Calculated properties

| Crystal | Space group | System | Method | Remark | Substitutional energy [eV] |
|---|---|---|---|---|---|
| Cu₃P₂O₈ | R3 | Si replacing P (site 2 of 2), 1 in every 4 substituted | hybrid DFT (HSE06) | not the ground state; doubtful: it includes the strain energy of another functional's geometry | 2.17 |
| TbGa6 | P4/nbm | Al substituting for Ga (5-fold site), 1 in 24 | DFT (PBEsol) | - | 0.25 |
| thortveitite-type In2Ge2O7 | C2/m | Y substituting for In, 1 in 6 | DFT (PBEsol) | - | -5.53 |
| Ir₂PtNiAl₄ | P4mm | Ru replacing Ir (8-fold site), 1 in every 8 substituted | hybrid DFT (HSE06) | - | 0.01 |
| Sr₃Ni₄Cu₄ | I4̄2m | Ca replacing Sr, 1 in every 9 substituted | r2SCAN+rVV10 | - | -0.12 |
| GdAlO3 perovskite | Pnma | Si substituting for Al, 1 in 8 | SevenNet-l3i5 (machine-learned potential) | - | 2.44 |
| hexagonal LiO | P6₃/mmc | Mg replacing Li (site 2 of 2), 1 in every 16 substituted | GAM | - | 0.31 |
| LaPdGa | P6̄m2 | In replacing Ga, 1 in every 12 substituted | DFT (r2SCAN) | - | 0.33 |
| Sc2ZrAl6 | P6/mmm | Ti substituting for Zr, 1 in 6 | MACE-MPA-0 (machine-learned potential) | - | 0.64 |
| LiAgGa₂S₄ | I4̄ | Zn replacing Ag, 1 in every 4 substituted | DFT (PBEsol) | - | 0.41 |
| Hg₃Zn₄Te₇ | P1 | B replacing Zn (site 2 of 4), 1 in every 8 substituted | DFT (r2SCAN) | doubtful | 3.48 |
| TiMoS₂Se₂ | P3m1 | Cl replacing S (next to 3 Ti), 1 in every 8 substituted | HSE06+D3(BJ) | doubtful: it includes the strain energy of another functional's geometry | -0.29 |
| perovskite Ti₃AlC | - | Bi replacing Al, 1 in every 8 substituted | hybrid DFT (HSE06) | doubtful: it includes the strain energy of another functional's geometry | 1.28 |
| Pd₅In₂Ge | Pbam | Zn replacing In, 1 in every 8 substituted | r2SCAN+SOC | doubtful: it includes the strain energy of another functional's geometry | 0.13 |
| Ta₂VRh | P4₂/mmc | Sc replacing Ta, 1 in every 16 substituted | optB88-vdW | doubtful: it includes the strain energy of another functional's geometry | 0.15 |
| LiZnCl₃ | Cmc2₁ | Cu replacing Zn, 1 in every 6 substituted | rVV10 | - | 2.28 |